compound, space group, system, theory, ionization energy [eV]
Ge3Si(100) surface, "C2/m, #12", 13.0 Å thick hydrogen-passivated film, HSE06@PBE, 4.7
R8 Ge(11-20) surface, -, 11.1 Å thick hydrogen-passivated film, GGA-PBEsol, 4.2